DFT results

[sX-LDA] InSb2Se (P-1), (0 1 0) slab, film 20.9 angstroms in thickness: electron affinity = 4.3 eV
[MACE-MPA-0 (machine-learned potential)] TaFeRhZn (F-43m): lowest optical phonon at the zone centre (negative if imaginary) = 156.0 cm⁻¹
[HISS] Nb3TeCl7 (P-3m1), 2D sheet, 2L (remark: doubtful: the result may have an error that comes from the set-up or the analysis): mean electron mass = 2.19 m_e
[optB86b-vdW] Fr2LiInCl6 (Fm-3m): calculated widest gap near the Fermi level = 2.844 eV, calculated gap between filled and empty levels = 2.844 eV